compound	space group	method	remark	energy of mixing from SrTiO3 and BaTiO3 in the Pm-3m structure [meV/atom]
cubic BaSrTi2O6	#225	SevenNet-l3i5 (machine-learned potential)	doubtful: the cell and its end members may not have kept one structure	6.663